When the reaction Al(CH3CH(CH2)CH3)2Cl* → Al(CH3CH(CH2)CH3)Cl* + CH3CH(CH2)CH3* on Al-terminated D023-ZrAl3(110) is calculated with optB88-vdW//rev-vdW-DF2 (remark: the same calculation in rev-vdW-DF2 missed its lab check; no saddle, as the path falls straight to the products; the top lies below the separated reactants or products), the top of the proposed energy profile, referenced to the adsorbed reactant is -0.06 eV and the maximum energy along the proposed reaction path, relative to the gas-phase reactant is -1.74 eV.

We ran r2SCAN+rVV10//rev-vdW-DF2 on the reaction RhCl(CO)2* → Rh(CO)2* + Cl* on Rh(211) precovered with 5.6 Cl per nm² (1.07 nm² cell) (remark: the same calculation in rev-vdW-DF2 missed its lab check on clean surfaces' barriers; the layer rearranges into a higher form than its reference, and a lower one may exist; no saddle, and the path may rise further; the slab's lower magnetic state isn't used) and found that its top of the proposed energy profile, referenced to the adsorbed reactant is 0.33 eV.

When dissociation of adsorbed RuO4 into RuO3* and O* on the Ru/Si-terminated (110) surface of CsCl-type RuSi at an extra Si precoverage of 14.4 nm⁻² (simulation cell of 0.97 nm² in the surface plane) is calculated with r2SCAN+rVV10//rev-vdW-DF2 (remark: the same calculation in rev-vdW-DF2 missed its lab check on clean surfaces' barriers; the surface itself rearranges; the layer rearranges into a higher form than its reference, and a lower one may exist; it may split as it lands; the barrier may be far too high, as the top wasn't joined to the reactant; no saddle, as the path falls straight to the products; further bonds break past the saddle), the top of the proposed energy profile, referenced to the adsorbed reactant is 0.52 eV.

We ran RPBE//rev-vdW-DF2 on the reaction Al(C2H5)3* → Al(C2H5)2* + C2H5* on Al/Rh-terminated RhAl(110) precovered with 3.0 CH2CHCH2 per nm² (1.01 nm² cell) (remark: it may split as it lands; the barrier may be too high, as the path starts above the reactants' lowest state; no saddle was found on the path; the reactant is unbound in this method, so this means little) and found that its top of the proposed energy profile, referenced to the adsorbed reactant is 0.70 eV.

When the reaction Ru(PF3)5* → Ru(PF3)4* + PF3* on Ru(0001) precovered with 7.5 H per nm² (1.59 nm² cell) is calculated with rev-vdW-DF2 (remark: this method missed its lab check on clean surfaces' barriers; the barrier may be too high, as the path starts above the reactants' lowest state; no saddle was found on the path), the top of the proposed energy profile, referenced to the adsorbed reactant is 1.15 eV and the maximum energy along the proposed reaction path, relative to the gas-phase reactant is 0.57 eV.

We ran optB88-vdW//rev-vdW-DF2 on Al(CH3)2Cl2(ads) → Al(CH3)2Cl(ads) + Cl(ads) on RuAl(110) with mixed Al/Ru termination (remark: the same calculation in rev-vdW-DF2 missed its lab check; a bond is so stretched that an adsorbate may be little more than its pieces; no saddle was found on the path; further bonds break past the saddle; the top lies below the separated reactants or products) and found that its top of the proposed energy profile, referenced to the adsorbed reactant is -0.08 eV.

We ran rev-vdW-DF2 on the bond-breaking step MoO2Cl2* → MoO2Cl* + chlorine adatom on molybdenum (110) with a preadsorbed C2H5 density of 3.6 nm⁻² (simulation cell of 1.12 nm² in the surface plane) (remark: this method missed its lab check on clean surfaces' barriers; the layer rearranges into a higher form than its reference, and a lower one may exist; it may split as it lands; no saddle, and the path may rise further) and found that its top of the proposed energy profile, referenced to the adsorbed reactant is 0.28 eV.

When the reaction AlH(hfac)* → Al(hfac)* + H* on Ir(111) (hfac: hexafluoroacetylacetonate) is calculated with optB88-vdW//rev-vdW-DF2 (remark: the same calculation in rev-vdW-DF2 missed its lab check; a bond is so stretched that an adsorbate may be little more than its pieces; no saddle was found on the path), the top of the proposed energy profile, referenced to the adsorbed reactant is 0.15 eV.